First-principles data

According to DFT-PBEsol, Ba2IrCu [R3m] (biaxial ε_∥ = +1.5%, (0001) plane) (remark: without LO-TO splitting) has a highest phonon wavenumber at q = 0 (without LO–TO splitting) of 177 cm-1.
According to SevenNet-0 (machine-learned potential), TiNbV4 [F-43m] (lattice fixed to that of TiNbCr4) (remark: without LO-TO splitting) has a highest phonon wavenumber at q = 0 (without LO–TO splitting) of 270 cm-1.
According to HSE12s, HfPt5 [Cmmm] (remark: without LO-TO splitting) has a highest phonon wavenumber at q = 0 (without LO–TO splitting) of 178 cm-1.
At the r2SCAN+D3(BJ) level, ordered ZnSn0.5Si0.5N2 [I-4] (+2% (001) biaxial strain, out-of-plane dimension fixed) (remark: without LO-TO splitting) shows a highest phonon wavenumber at q = 0 (without LO–TO splitting) of 773 cm-1.